gaseous MoOF2, name: difluorooxomolybdenum; ωB97M-V//ωB97X-D3(BJ); Mo 4d character of the orbital vacated on vertical ionization 77 %; F 2p character of the orbital vacated on vertical ionization 19 %; root-mean-square radius of the orbital emptied on vertical ionisation 1.2 Å
gaseous Mo(CO)5(PH3), name: pentacarbonyl(phosphine)molybdenum; ωB97M-V//ωB97X-D3(BJ); Mo 4d character of the orbital vacated on vertical ionization 67 %; O 2p character of the orbital vacated on vertical ionization 16 %; C 2p character of the orbital vacated on vertical ionization 11 %; root-mean-square radius of the orbital emptied on vertical ionisation 1.9 Å
gaseous MoCpBr, name: bromo(cyclopentadienyl)molybdenum; ωB97M-V//ωB97X-D3(BJ); Mo 4d character of the orbital vacated on vertical ionization 84 %; C 2p character of the orbital vacated on vertical ionization 15 %; root-mean-square radius of the orbital emptied on vertical ionisation 1.4 Å
gaseous Mo(CO)5(OH2), name: aquapentacarbonylmolybdenum; ωB97M-V//ωB97X-D3(BJ); Mo 4d character of the orbital vacated on vertical ionization 66 %; O 2p character of the orbital vacated on vertical ionization 20 %; C 2p character of the orbital vacated on vertical ionization 12 %; root-mean-square radius of the orbital emptied on vertical ionisation 1.8 Å
gaseous Mo(O)H2, name: dihydridooxomolybdenum; ωB97M-V//ωB97X-D3(BJ); Mo 4d character of the orbital vacated on vertical ionization 60 %; Mo 5s character of the orbital vacated on vertical ionization 23 %; H 1s character of the orbital vacated on vertical ionization 10 %; O 2p character of the orbital vacated on vertical ionization 4 %; root-mean-square radius of the orbital emptied on vertical ionisation 1.4 Å
gaseous Mo(SiH3)F5, name: pentafluoro(silyl)molybdenum; ωB97M-V//ωB97X-D3(BJ); Mo 4d character of the orbital vacated on vertical ionization 38 %; F 2p character of the orbital vacated on vertical ionization 24 %; Si 3p character of the orbital vacated on vertical ionization 23 %; H 1s character of the orbital vacated on vertical ionization 6 %; proportion of the orbital losing an electron on vertical ionization that is not described by the free atoms' occupied shells 6 %; root-mean-square radius of the orbital emptied on vertical ionisation 1.7 Å
gaseous MoCl2(NCMe), name: (acetonitrile)dichloromolybdenum; ωB97M-V//ωB97X-D3(BJ); Mo 4d character of the orbital vacated on vertical ionization 79 %; N 2p character of the orbital vacated on vertical ionization 6 %; Mo 5s character of the orbital vacated on vertical ionization 6 %; Cl 3p character of the orbital vacated on vertical ionization 5 %; root-mean-square radius of the orbital emptied on vertical ionisation 1.4 Å
gaseous MoCl4(PMe3), name: tetrachloro(trimethylphosphine)molybdenum; ωB97M-V//ωB97X-D3(BJ); Mo 4d character of the orbital vacated on vertical ionization 64 %; Cl 3p character of the orbital vacated on vertical ionization 33 %; root-mean-square radius of the orbital emptied on vertical ionisation 1.7 Å
gaseous MoO2I, name: iododioxomolybdenum; ωB97M-V//ωB97X-D3(BJ); Mo 4d character of the orbital vacated on vertical ionization 58 %; O 2p character of the orbital vacated on vertical ionization 19 %; Mo 5s character of the orbital vacated on vertical ionization 14 %; proportion of the orbital losing an electron on vertical ionization that is not described by the free atoms' occupied shells 5 %; root-mean-square radius of the orbital emptied on vertical ionisation 1.5 Å
gaseous Mo(allyl)(CO)2, name: (allyl)dicarbonylmolybdenum; ωB97M-V//ωB97X-D3(BJ) (remark: a ground state's spin is unsure); Mo 4d character of the orbital vacated on vertical ionization 72 %; O 2p character of the orbital vacated on vertical ionization 12 %; C 2p character of the orbital vacated on vertical ionization 12 %; root-mean-square radius of the orbital emptied on vertical ionisation 1.6 Å
gaseous MoCl2(CO)2, name: dicarbonyldichloromolybdenum; ωB97M-V//ωB97X-D3(BJ); Mo 4d character of the orbital vacated on vertical ionization 46 %; Cl 3p character of the orbital vacated on vertical ionization 26 %; C 2p character of the orbital vacated on vertical ionization 12 %; O 2p character of the orbital vacated on vertical ionization 12 %; root-mean-square radius of the orbital emptied on vertical ionisation 1.9 Å
gaseous MoCp(CO), name: carbonyl(cyclopentadienyl)molybdenum; ωB97M-V//ωB97X-D3(BJ) (remark: a ground state's spin is unsure); Mo 4d character of the orbital vacated on vertical ionization 72 %; C 2p character of the orbital vacated on vertical ionization 14 %; O 2p character of the orbital vacated on vertical ionization 10 %; root-mean-square radius of the orbital emptied on vertical ionisation 1.7 Å
gaseous MoH4, name: molybdenum tetrahydride; ωB97M-V//ωB97X-D3(BJ); Mo 4d character of the orbital vacated on vertical ionization 99 %; root-mean-square radius of the orbital emptied on vertical ionisation 1.1 Å
gaseous Mo(PF3)3, name: tris(trifluorophosphine)molybdenum; ωB97M-V//ωB97X-D3(BJ); Mo 4d character of the orbital vacated on vertical ionization 77 %; P 3p character of the orbital vacated on vertical ionization 10 %; F 2p character of the orbital vacated on vertical ionization 8 %; root-mean-square radius of the orbital emptied on vertical ionisation 1.6 Å
gaseous Mo(NtBu)H, name: (tert-butylimido)hydridomolybdenum; ωB97M-V//ωB97X-D3(BJ); Mo 4d character of the orbital vacated on vertical ionization 48 %; Mo 5s character of the orbital vacated on vertical ionization 34 %; N 2p character of the orbital vacated on vertical ionization 8 %; proportion of the orbital losing an electron on vertical ionization that is not described by the free atoms' occupied shells 5 %; root-mean-square radius of the orbital emptied on vertical ionisation 1.6 Å
gaseous MoCl3(OMe), name: trichloro(methoxo)molybdenum; ωB97M-V//ωB97X-D3(BJ); Mo 4d character of the orbital vacated on vertical ionization 60 %; Cl 3p character of the orbital vacated on vertical ionization 31 %; O 2p character of the orbital vacated on vertical ionization 5 %; root-mean-square radius of the orbital emptied on vertical ionisation 1.7 Å
gaseous Mo(NtBu)Br2, name: dibromo(tert-butylimido)molybdenum; ωB97M-V//ωB97X-D3(BJ); Mo 4d character of the orbital vacated on vertical ionization 67 %; Br 4p character of the orbital vacated on vertical ionization 31 %; root-mean-square radius of the orbital emptied on vertical ionisation 1.7 Å
gaseous MoCl2(PMe3), name: dichloro(trimethylphosphine)molybdenum; ωB97M-V//ωB97X-D3(BJ); Mo 4d character of the orbital vacated on vertical ionization 71 %; Cl 3p character of the orbital vacated on vertical ionization 26 %; root-mean-square radius of the orbital emptied on vertical ionisation 1.6 Å
gaseous MoClBr3, name: tribromochloromolybdenum; ωB97M-V//ωB97X-D3(BJ); Mo 4d character of the orbital vacated on vertical ionization 58 %; Br 4p character of the orbital vacated on vertical ionization 31 %; Cl 3p character of the orbital vacated on vertical ionization 8 %; root-mean-square radius of the orbital emptied on vertical ionisation 1.8 Å
gaseous MoCl2(PMe3)2, name: dichlorobis(trimethylphosphine)molybdenum; ωB97M-V//ωB97X-D3(BJ) (remark: a ground state's spin is unsure); Mo 4d character of the orbital vacated on vertical ionization 75 %; Cl 3p character of the orbital vacated on vertical ionization 23 %; root-mean-square radius of the orbital emptied on vertical ionisation 1.6 Å
gaseous MoCl2(NCMe)2, name: bis(acetonitrile)dichloromolybdenum; ωB97M-V//ωB97X-D3(BJ); Mo 4d character of the orbital vacated on vertical ionization 70 %; Cl 3p character of the orbital vacated on vertical ionization 28 %; root-mean-square radius of the orbital emptied on vertical ionisation 1.6 Å
gaseous Mo(EtCp), name: (ethylcyclopentadienyl)molybdenum; ωB97M-V//ωB97X-D3(BJ); Mo 4d character of the orbital vacated on vertical ionization 39 %; C 2p character of the orbital vacated on vertical ionization 29 %; Mo 5s character of the orbital vacated on vertical ionization 25 %; proportion of the orbital losing an electron on vertical ionization that is not described by the free atoms' occupied shells 5 %; root-mean-square radius of the orbital emptied on vertical ionisation 2.0 Å
gaseous Mo(CO)4(NMe3), name: tetracarbonyl(trimethylamine)molybdenum; ωB97M-V//ωB97X-D3(BJ); Mo 4d character of the orbital vacated on vertical ionization 64 %; O 2p character of the orbital vacated on vertical ionization 19 %; C 2p character of the orbital vacated on vertical ionization 13 %; root-mean-square radius of the orbital emptied on vertical ionisation 1.8 Å
gaseous MoOCl(OtBu), name: (tert-butoxo)chlorooxomolybdenum; ωB97M-V//ωB97X-D3(BJ); Mo 4d character of the orbital vacated on vertical ionization 65 %; Cl 3p character of the orbital vacated on vertical ionization 15 %; O 2p character of the orbital vacated on vertical ionization 15 %; root-mean-square radius of the orbital emptied on vertical ionisation 1.6 Å
gaseous MoOCl(OH), name: chloro(hydroxo)oxomolybdenum; ωB97M-V//ωB97X-D3(BJ); Mo 4d character of the orbital vacated on vertical ionization 67 %; Cl 3p character of the orbital vacated on vertical ionization 18 %; O 2p character of the orbital vacated on vertical ionization 13 %; root-mean-square radius of the orbital emptied on vertical ionisation 1.5 Å
gaseous MoF2(OH), name: difluoro(hydroxo)molybdenum; ωB97M-V//ωB97X-D3(BJ); Mo 4d character of the orbital vacated on vertical ionization 78 %; F 2p character of the orbital vacated on vertical ionization 18 %; root-mean-square radius of the orbital emptied on vertical ionisation 1.2 Å
gaseous MoBr2(CO), name: dibromo(carbonyl)molybdenum; ωB97M-V//ωB97X-D3(BJ); Mo 4d character of the orbital vacated on vertical ionization 60 %; Br 4p character of the orbital vacated on vertical ionization 38 %; root-mean-square radius of the orbital emptied on vertical ionisation 1.9 Å
gaseous MoBr5, name: molybdenum pentabromide; ωB97M-V//ωB97X-D3(BJ); Mo 4d character of the orbital vacated on vertical ionization 64 %; Br 4p character of the orbital vacated on vertical ionization 34 %; root-mean-square radius of the orbital emptied on vertical ionisation 1.8 Å
gaseous MoCl4(OH), name: tetrachloro(hydroxo)molybdenum; ωB97M-V//ωB97X-D3(BJ); Mo 4d character of the orbital vacated on vertical ionization 58 %; Cl 3p character of the orbital vacated on vertical ionization 39 %; root-mean-square radius of the orbital emptied on vertical ionisation 1.7 Å
gaseous Mo(CO)5(N2), name: pentacarbonyl(dinitrogen)molybdenum; ωB97M-V//ωB97X-D3(BJ); Mo 4d character of the orbital vacated on vertical ionization 67 %; O 2p character of the orbital vacated on vertical ionization 16 %; C 2p character of the orbital vacated on vertical ionization 10 %; N 2p character of the orbital vacated on vertical ionization 4 %; root-mean-square radius of the orbital emptied on vertical ionisation 1.9 Å
gaseous MoCl4Br, name: bromotetrachloromolybdenum; ωB97M-V//ωB97X-D3(BJ); Mo 4d character of the orbital vacated on vertical ionization 60 %; Cl 3p character of the orbital vacated on vertical ionization 29 %; Br 4p character of the orbital vacated on vertical ionization 8 %; root-mean-square radius of the orbital emptied on vertical ionisation 1.7 Å
gaseous MoCl(OH), name: chloro(hydroxo)molybdenum; ωB97M-V//ωB97X-D3(BJ); Mo 4d character of the orbital vacated on vertical ionization 51 %; Mo 5s character of the orbital vacated on vertical ionization 26 %; O 2p character of the orbital vacated on vertical ionization 10 %; Cl 3p character of the orbital vacated on vertical ionization 6 %; proportion of the orbital losing an electron on vertical ionization that is not described by the free atoms' occupied shells 6 %; root-mean-square radius of the orbital emptied on vertical ionisation 1.6 Å